Computed values

## otherwise H-passivated Si(110) surface, reaction SbCl3(g) → SbCl2* + Cl* (dissociative adsorption) at two bonded surface atoms (bare Si and bare Si), surface cell area 1.25 nm²
RPBE//r²SCAN+rVV10 results
remark: not checked against measurements
reaction energy relative to the separated reactants: -1.67 eV

## elementary step RuF$_{2}$* + * → RuF* + F* on Ru(0001)
RPBE//rev-vdW-DF2 results
remark: this method puts whole depositions too far uphill
energy of reaction with all species adsorbed separately: -0.38 eV

## non-crystalline Si$_{2}$N$_{2}$O, reaction Si-O + H2O → Si-OH + H-O of one molecule with one Si-O bond, one bond chosen as representative, 1.61 Å long, coordination 3 O + 1 N at the attacked Si and 2 Si at the leaving O, angle at that O 122°
r²SCAN on r²SCAN+rVV10 geometries results
remark: the same calculation in r2SCAN+rVV10 missed its lab check on reaction energies; a learned potential made the glass; other bonds change too; the attacked bond doesn't fully break
reaction energy relative to the gas-phase molecule and the pristine glass (negative = exothermic): 1.73 eV

## clean CoO(100), ligand transfer O* + Hhfac → O-H* + hfac*, which hands hfac to a top Co atom (originally bonded to 5 O), surface unit cell of 1.42 nm²
RPBE//r²SCAN+rVV10 results
remark: not checked against measurements; a structure isn't fully relaxed
reaction energy from the separated reactants to the product: 0.39 eV

## reaction Ru(dmbd)(CO)3* → Ru(dmbd)(CO)2* + CO* on Al-terminated RuAl(100), dmbd: 2,3-dimethylbutadiene
r²SCAN+rVV10//rev-vdW-DF2 results
remark: this method puts whole depositions too far uphill
energy of reaction with all species adsorbed separately: -1.07 eV

## reaction TiCl* + H* → Ti* + HCl* on Si-terminated C49-TiSi2(021) (axes a < c < b)
r²SCAN+rVV10//rev-vdW-DF2 results
remark: this method puts whole depositions too far uphill
energy of reaction with all species adsorbed separately: 2.53 eV

## cleavage of iodine from surface-bound SiH$_{2}$I$_{2}$, with SiH$_{2}$I and I both staying adsorbed, on NbSi$_{2}$(10$\bar{1}$2) terminated by silicon
rev-vdW-DF2 results
remark: not checked against measurements; an adsorbate has partly split; a bond is so stretched that an adsorbate may be little more than its pieces
energy of reaction with all species adsorbed separately: -0.83 eV

## WO$_{2}$Cl$_{2}$* + Al* → WO$_{2}$Cl* + AlCl* step on the (110) surface of W
rev-vdW-DF2 results
remark: this method puts whole depositions too far uphill; a pose with a barely broken bond is lower
energy of reaction with all species adsorbed separately: -0.51 eV